Simulation summary

Task: estimate the MS-B86bl result for As2BaPdZn [I-4m2, No. 119].
Answer: formation energy per atom -0.7 eV atom⁻¹

Q: What does DFT (LDA) give for GaS [R-3m] (+2.25% shear strain between [11-20] and [0001])?
A: The lowest q = 0 optical phonon frequency ν_opt (minus sign if imaginary) is 71.85 cm-1.

Task: estimate the HSEsol result for NZr2 [P-3m1, No. 164].
Answer: lowest q = 0 optical phonon frequency ν_opt (minus sign if imaginary) 162.6 cm-1

Q: What does PET-OMat-S (machine-learned potential) give for RbS2Tl [P-6m2, No. 187]?
A: The average volume per atom is 34 Å³/atom.

Q: What does TM give for CuNiSi2Zr [I-4m2, No. 119]?
A: The density of states within about 0.2 eV of the Fermi energy is 0.272 states/eV per atom.

Q: What does DFT (LDA) give for LaOS [Cmce, No. 64] (remark: doubtful: it includes the strain energy of another functional's geometry)?
A: The formation energy per atom is -2.9 eV atom⁻¹.

Task: estimate the r2SCAN+rVV10 result for FeB-type zirconium monosilicide.
Answer: density of states within about 0.2 eV of the Fermi energy 0.239 states/eV per atom

Q: What does DFT-r2SCAN give for Au10NbTa [C2/m, No. 12]?
A: The average volume per atom is 18 Å³/atom.

Q: What does rMGGAC give for HfLa2MgO6 [R3, No. 146]?
A: The orientationally averaged effective hole mass (harmonic average) is 1.206 m_0.

Q: What does DFT-r2SCAN give for Hg3MgS2Te2 [Pm, No. 6]?
A: The lattice parameter a is 7.189 Å, the lattice parameter b is 4.407 Å, the c lattice constant is 7.547 Å, the mass density is 6.566 g/cc, the mean nearest-neighbour distance is 2.581 Å and the β angle of the conventional unit cell is 90.27 °.

Task: estimate the PET-OMAD-S (machine-learned potential) result for Zr4Nb3VW4 [P2/m].
Answer: G_VRH 43.47 GPa, modulus of elasticity (Hill average) 119.9 GPa, highest Gamma-point phonon wavenumber of the calculated cell 303.2 cm-1, enthalpy of mixing ΔH_mix from the Imma end members ZrNbW and ZrVW 3.081 meV atom⁻¹, Hill-averaged Poisson ratio 0.380 and speed of sound (longitudinal, polycrystalline) 4.565 km/s

Q: What does DFT-r2SCAN give for HfZrO4 (HZO) [Pmn21, No. 31]?
A: The static relative permittivity is 27.
Experimentally, Hf0.5Zr0.5O2 (alloy, mixed orthorhombic/tetragonal) has a static permittivity of 61 (298 K, 10 nm ALD film, oxygen-deficient (0.1 s ozone dose), 1 kHz, zero bias, small-signal capacitance).